Calculated properties

When Mn₂Fe₈C (Cmmm, No. 65) is calculated with r2SCAN meta-GGA, the calculated density is 7.45 g/cm³, the E_hull (compound itself excluded from the hull) is 80 meV/atom, the E_coh per atom is 4.61 eV per atom and the N(EF) is 0.77 per eV per atom.
When Li₂BeSiO₄ (lithium beryllium silicate) (C222₁, No. 20) is calculated with DFT (PBE), the magnetic moment per atom is 0.00 Bohr magnetons per atom.
We ran r2SCAN meta-GGA on Zr3Cd (P4/mmm) and found that its K0 is 93 GPa.
We ran r2SCAN+U on NaVF6 (Fm-3m) and found that its calculated density is 2.34 g/cm³ and its E_hull (compound itself excluded from the hull) is -98 meV/atom.
We ran r2SCAN+U on NaNiF4 (C2) and found that its largest site-resolved magnetic moment is 1.75 μB, its μ_0M_s is 0.00 T and its energetic preference for ferromagnetism over the lowest-lying alternative ordering is -3 meV per magnetic atom.
We ran r2SCAN meta-GGA on Nb₃Mo₃AlSn (R3, No. 146) and found that its magnetic moment per atom is 0.00 Bohr magnetons per atom.
When Mg2H3(BH4) (R-3m) is calculated with HSE06 hybrid DFT, the theoretical minimum direct band gap is 5.42 eV.
When NaTl₃(SeO₃)₂ (P3̄m1, No. 164) is calculated with r2SCAN+rVV10, the magnetic moment per atom is 0.00 Bohr magnetons per atom.
When PdCl₂ (palladium(II) chloride) (P4₂/m, No. 84) is calculated with r2SCAN+rVV10, the theoretical band gap is 0.79 eV.
When CsLiMnTe₂ (I4̄m2, No. 119) is calculated with r2SCAN+rVV10, the cell volume per atom is 31.8 Å^3/atom.
When AcPaO₄ (C2/c, No. 15) is calculated with r2SCAN meta-GGA, the cell volume per atom is 15.3 Å^3/atom.
When BaSr(CO₃)₂ (Pmn2₁, No. 31) is calculated with r2SCAN meta-GGA, the G is 27 GPa and the Young modulus is 71 GPa.